Simulation summary

Task: estimate the r2SCAN meta-GGA result for tetragonal Hf₄RuIr₃ [I4/mmm, tetragonal].
Answer: V/N 17.4 Å^3/atom

Q: What does r2SCAN meta-GGA give for hexagonal La₃CoGa₃Ge₂ [P6̄2m, hexagonal]?
A: The V/N is 22.1 Å^3/atom.

Task: estimate the r2SCAN+rVV10 result for monoclinic Fr₅I₂Cl₃ [C2/m, monoclinic].
Answer: V/N 50.6 Å^3/atom

Task: estimate the r2SCAN meta-GGA result for rhombohedral Sc₈CO₄N₃ [R3̄m, rhombohedral].
Answer: V/N 11.3 Å^3/atom

Task: estimate the r2SCAN meta-GGA result for monoclinic Ac₃Tc₂O₁₀ [C2/m, monoclinic].
Answer: V/N 14.1 Å^3/atom

Q: What does r2SCAN+rVV10 give for orthorhombic KCuZrTeS₂ [Cmcm, orthorhombic]?
A: The V/N is 25.1 Å^3/atom.

Task: estimate the r2SCAN+U result for Li2PuO4 [Pnma].
Answer: V/N 11.4 Å^3/atom

Q: What does r2SCAN meta-GGA give for tetragonal LaZnAl₃ [I4̄m2, tetragonal]?
A: The V/N is 20.7 Å^3/atom.